First-principles data

rhombohedral Ti2CN (11-20) (R-3m), 6.0 Å film by DFT-PBEsol → density of states within about 0.2 eV of the Fermi level 0.539 states/eV per atom
tetragonal TiW3Cu4 (I4mm) by vdW-DF-cx → volume 13.9 Å³ per atom
Al4SbAs3 (P-43m) by PET-MAD-S 1.6 (machine-learned potential) → energy of formation -0.49 eV per atom
chalcopyrite zinc tin diphosphide (110), 4.0 Å film by DFT-PBEsol → surface energy 0.67 J/m²
tetragonal AlGaSb2 (P-4m2) by DFT-PBEsol → density 4.878 g/cm³, mean distance to the nearest neighbour 2.656 Å, mean distance from Ga to its 4 nearest neighbours 2.653 Å, mean distance from Al to its 4 nearest neighbours 2.665 Å
tetragonal Hf2Zr2Si4Se3S (I4mm) by DFT-PBE → energy of formation -1.07 eV per atom
alpha-quartz germanium(IV) oxide by DFT-PBEsol → lattice constant a 4.988 Å, lattice constant c 5.691 Å, density 4.251 g/cm³, mean distance to the nearest neighbour 1.752 Å, mean distance from Ge to its 4 nearest neighbours 1.755 Å [observed: a = 4.982, c = 5.659 Å (hexagonal), density 4.28 g/cm³ (hexagonal quartz-like)]
monoclinic Zr5Al2C3 (C2/m), titanium substitutional on zirconium (Ti_{Zr}) (site 3 of 3), 1 in 15 by DFT-PBE → density of states within about 0.4 eV of the Fermi level 0.345 states/eV per atom
L10 iron platinum (101) (P4/mmm), 8.7 Å film by DFT-PBEsol → mean distance to the nearest neighbour 2.605 Å, distance between the film's outermost nuclei 6.494 Å, shortest distance between two atoms 2.604 Å
NiPtAl14 (Cmmm) by DFT-PBE → density of states within about 0.4 eV of the Fermi level 0.355 states/eV per atom
NbTa2Si6 (C222) by SevenNet-l3i5 (machine-learned potential) → volume 14.7 Å³ per atom
diamond-cubic germanium (111) (Fd-3m), 19.5 Å film, hydrogen-capped by PBE+D3 → surface energy relative to the bulk and H2 molecules 0.416 J/m²
cubic PdSe2 (palladium diselenide) (Pa-3) by optB86b-vdW → density of states within about 0.4 eV of the Fermi level 0.565 states/eV per atom
Mn3ZnF8 (P2/m) by HSEsol → net moment 1.25 μB per atom
CdCl2-type nickelous iodide, neutral native iodine interstitial (I_{i}), 24-atom cell by rev-vdW-DF2 (remark: doubtful) → net spin moment of the cell 0.001 μB, largest spin moment on one atom 1.066 μB
tetragonal Na2La2Si3O10 (I4/mmm), fluorine substitutional on oxygen (F_{O}) (site 2 of 4), 5% F by DFT-r2SCAN (remark: doubtful) → net spin moment of the cell 0.250 μB, largest spin moment on one atom 0.020 μB
w-aluminium nitride (10-10), 10.8 Å film by HSE06@PBE → electron affinity 2.69 eV [observed: AlN (wurtzite, P63mc): electron affinity 1.9 eV (298 K)]
orthorhombic Fe2Ni3 (001) (Immm), 12.6 Å film by DFT-PBE → net moment 1.48 μB per atom
tetragonal La3Si2 (P4/mbm), bismuth substitutional on silicon (Bi_{Si}), 1 in 12 by DFT (LDA) (remark: doubtful: it includes the strain energy of another functional's geometry) → substitution energy -0.37 eV
VS2 (P-3m1), sheet, 1 layer by PBE+D3(BJ) → mean distance to the nearest neighbour 2.338 Å, height between the outermost atoms 2.954 Å, lattice constant a 3.139 Å
trigonal HgTe (mercury(II) telluride) (P3_221), neutral interstitial fluorine atom (F_{i}), under +2.25% of biaxial strain in the (0001) plane, 24-atom cell, Te-rich by SevenNet-l3i5 (machine-learned potential) → defect formation energy -1.99 eV
BaSnS2, (010) film, about 12 Å thick by HSE06@PBE → calculated smallest direct gap 2.526 eV
GaBN2 (P3m1), (11-20) surface, 7.2 Å film by HSE06@PBE → electron affinity 2.77 eV
hexagonal Na3Sb (P63/mmc), (0001) surface, 9.5 Å film by HSE06@PBE → electron affinity 2.04 eV [observed: Na3Sb (P63/mmc): electron affinity 2.1 eV]